First-principles data

| Crystal | Functional | Remark | Ed (hopping, easiest direction) [eV] | Second-lowest directional hopping barrier for surface diffusion [eV] |
|---|---|---|---|---|
| single oxygen atom on the (110) face of rhodium | DFT-PBEsol | the same calculation in r2SCAN+rVV10 missed its lab check on barriers | 0.652 | 0.710 |